Nb in place of one Ti atom in the top plane of the Ti(0001) surface; rev-vdW-DF2 (remark: magnetic, but relaxed without spin); Nb height above the topmost atoms of the clean surface -0.25 Å; off-site relaxation distance of niobium 0.25 Å; closest niobium–titanium contact distance 2.66 Å; QTAIM charge of Nb -1.19 e; greatest distance moved by a host atom 0.14 Å